- trigonal YCuSe2 (P3m1): r2SCAN-L calculated bandgap 1.35 eV